With GFN1-xTB (tight binding), we obtain for TiZr2TaSe8 (C2/m) (remark: doubtful: it relaxed to a cell whose proportions differ from the given one's by over 8%) a DOS near EF (about ±0.4 eV) of 1.108 states/eV per atom. With HSE06, we obtain for a neutral Nb vacancy in NbW3 (Fm-3m) (32-atom cell) a DOS near EF (about ±0.4 eV) of 0.436 states/eV per atom. With PBEsol, we obtain for Mg3LaY2Ag3 (Amm2) a DOS near EF (about ±0.4 eV) of 0.853 states/eV per atom and a ΔE_mix vs. P-62m MgLaAg and P-62m MgYAg of 5.427 meV per atom. With PBEsol, we obtain for Mg4La2PdAu (Amm2) a DOS near EF (about ±0.4 eV) of 0.617 states/eV per atom.